DFT results

r2SCAN+rVV10 run on Sn-doped, O-deficient polar orthorhombic Pca2_1 HfO2 with Sn on 6.25% of cation sites and uncompensated vacancies on 3.12% of O sites, fully relaxed, single Hf30Sn2O62 SQS (remark: not checked against measurements) finished: Hill-averaged bulk modulus = 198 GPa, GH = 108 GPa
CCSD(T)//PBE0-D3(BJ) run on gas-phase reaction [ZnCl(OtBu)]2 → 2 ZnCl(OtBu) (remark: not checked against measurements) finished: dissociation enthalpy ΔH at 298 K = 215.1 kJ mol⁻¹
r2SCAN+rVV10 run on single Sn atom on freestanding 1T-ZrS2 monolayer with one S vacancy in the top S layer, initial adsorption site, atom arriving from below (remark: the spin state depends on the k-mesh) finished: local magnetic moment on the Sn atom from Hirshfeld partitioning = 0.04 μB, net magnetic moment (spin) = 2 μB
r2SCAN+rVV10//rev-vdW-DF2 run on surface step IrF6* + Zn* → IrF5* + ZnF* on the (111) face of iridium (remark: the same calculation in rev-vdW-DF2 missed its lab check; the top lies below the separated reactants or products) finished: energy barrier measured from the isolated adsorbed reactants = -0.01 eV
RPBE on r2SCAN geometries run on Cu in Fm-3m, #225, Sc replacing Cu at the coherent twin interface with (111) twin plane (remark: not checked against measurements) finished: ΔE_seg (site adjacent to the fault plane, nearest position, negative = segregation favored) = -0.013 eV, segregation energy at the lowest-energy site near the fault (negative = bound) = -0.017 eV
r2SCAN+rVV10 run on amorphous SiO2 surface at a coverage of 4.1 OH per nm², C atom (in a molecule with no bond to the surface; bonded to N and 2 C; C-N 1.36 Å, C-C 1.39 to 1.41 Å) of intact adsorbed benzotriazole, adsorption density 0.69 nm⁻² (remark: one small patch, and a learned potential made the glass; the surface is metastable, as it has a lower form) finished: vertical distance above the highest heavy atom of the adsorbate-free surface = -0.9 Å
RPBE//r2SCAN+rVV10 run on clean Co(0001) surface, reaction Ru(tmm)(CO)3 → Ru(tmm)(CO)2* + CO* (Ru(tmm)(CO)3 = tricarbonyl(trimethylenemethane)ruthenium), 0.84 nm² periodic slab model (remark: r2SCAN+rVV10 missed its lab check on barriers) finished: energy of the transition state with respect to the separated reactants = 0.15 eV
r2SCAN on HSE06 geometries run on 4H-SiC, Fe substitutional on Si (Fe_Si), 4H polytype, charge -2, spin 2, on the hexagonal site of Si, about Cs symmetry, nucleus: Si with 4 C at 1.82 to 1.91 Å, 3.07 Å from the atom with the most spin, mean of 2 alike, the lower in isotropic coupling's size of 2 such (remark: sensitive to the k-mesh) finished: integrated spin magnetization in the atom's Voronoi volume = 0.016 electrons
rev-vdW-DF2 run on the reaction CH3CH2CH* → CH3CH2C* + H* on Mo(110) finished: C-H bond length in the transition state (breaking bond) = 1.48 Å, ν‡ (magnitude of the imaginary frequency, fixed slab) = 811 cm^-1, transition-state net Bader charge of the adsorbate = -0.91 e, ZPE correction to the forward barrier = -0.08 eV
rev-vdW-DF2 run on cyclo[CH2CH2CH2CH2CH]* + * → cyclo[CH2CH2CH2CHCH]* + H* on NiSi(111) (Ni/Si-terminated) (remark: this method missed its lab check) finished: barrier height from the adsorbed reactant to the transition state = 1.30 eV
rev-vdW-DF2 run on 4-atom gold cluster supported on hydroxylated α-Al2O3(0001) bearing 15.3 bridging OH per square nanometre, best structure from the search, no reaction with the substrate (remark: the same calculation in r2SCAN+rVV10 missed its lab check) finished: Eb = [n E_adatom/slab − E_cluster/slab − (n − 1) E_slab]/n = 1.29 eV, ΔE per atom relative to bulk metal = 1.26 eV, Eb/n relative to isolated gas-phase atoms (positive = bound) = 2.11 eV, energy cost of dividing into two surface-bound clusters with 2 and 2 atoms = 0.74 eV
r²SCAN run on am-Ga2O3, Ga atom (with a share of the trapped electrons; neighbours O at 1.87, 1.88 and 1.95 Å; nearest metal Ga at 2.44 Å; 1.71 Å from the defect) at an O vacancy holding one H (charge -1; as H on metal; the missing O was bonded to 3 Ga; nearest metals Ga at 1.5 Å, Ga at 1.7 Å, Ga at 2.2 Å, Ga at 2.9 Å and Ga at 3.4 Å) (remark: such values missed their lab check; a learned potential made the glass; metals trap two of the electrons, and in HSE06 such forms are almost never as stable as charge +1; includes a lasting rearrangement of the glass; the sign means little, as η is near 1) finished: ⁷¹Ga NMR quadrupolar coupling parameter C_Q = 22.8 MHz, electric field gradient asymmetry parameter = 0.83